First-principles data

Task: estimate the WC result for MoWPt4Pd4 (#11) (2/2 SL) (remark: doubtful: it includes the strain energy of another functional's geometry).
Answer: E_form -0.23 eV atom⁻¹

Task: estimate the LDA result for Sc4Co3Ga (#123) (remark: doubtful: it includes the strain energy of another functional's geometry).
Answer: E_form -0.49 eV atom⁻¹

Task: estimate the r2SCAN result for Cu2GeSTe2 (#44).
Answer: E_form -0.18 eV atom⁻¹

Q: What does r2SCAN give for MgNb2C (#166)?
A: The E_form is -0.35 eV atom⁻¹.